PBEsol ΔSCF on HSE06 geometries gives a Si atom (bonded to 1 F at 1.61 Å and 3 Si at 2.36 to 2.42 Å; bonded to the added F; 0.8 Å into the Si from the interface) at a Si dangling bond (backed by three Si) with added F (charge 0; 0.1 Å into the Si from the interface) in a stack of (001)Si/SiO2 structure (model no. 3) (remark: atoms' shifts narrowly missed their lab check; one small model of the interface; the frozen core made Si's shifts 12% too large in test molecules) a ΔBE(Si 2p) vs. the interior mean of defect-free Si of 1.09 eV, an initial-state (IS) core-level shift ΔE_IS of Si 2p, with the mean binding energy inside the defect-free silicon taken as zero of 0.78 eV and a final-state contribution to the Si 2p core-level shift relative to the mean line inside defect-free Si of 0.31 eV.

r²SCAN ΔSCF predicts that a pair made of nitrogen at a substitutional site and germanium at a substitutional site in elemental silicon-I (charge +1, atom: Si with 1 N at 1.97 Å and 3 Si at 2.40 to 2.42 Å, 2.0 Å from the defect) (remark: such values missed their lab check; one k-point can split like atoms by about 0.3 eV; the frozen core may make Si's shifts 10 to 20% too large) has a ΔBE(Si 2p) vs. defect-free bulk of 1.39 eV, an initial-state component of the silicon 2p XPS chemical shift, referenced to the defect-free host of 1.39 eV and a ΔE_B(Si 2p) due to final-state effects (vs. the pristine host) of 0.00 eV.